Simulation summary

- Sc2AsSb [P4/mmm], Bi substituting for As, 1 in 8: r2SCAN+rVV10 substitution energy 1.20 eV